Task: estimate the r2SCAN result for an In atom (neighbours O at 2.08, 2.13, 2.14, 2.41 and 2.58 Å; nearest metal Ga at 3.10 Å; 1.93 Å from the defect) with the most spin in its sphere at an O vacancy holding one H (charge 0; as H on metal; the missing O was bonded to 3 In and 1 Ga; nearest metals In at 1.9 Å, Zn at 2.1 Å, In at 2.3 Å, Ga at 3.0 Å and Ga at 3.5 Å) in low-density amorphous InGaZnO4 (5.53 g/cm³) (remark: not checked against measurements; a learned potential made the glass; this method's Ga and In couplings were 30 to 70% too small in two measured radicals; the isotropic part lacks core polarization; this form is never the stable one in HSE06).
Answer: ¹¹⁵In hyperfine tensor average (A_xx + A_yy + A_zz)/3 3813 MHz, ¹¹⁵In A-tensor principal value (smallest by absolute value) 3745 MHz, ¹¹⁵In hyperfine interaction along the principal axis of second-strongest coupling 3750 MHz and largest-magnitude principal value of the ¹¹⁵In hyperfine tensor 3944 MHz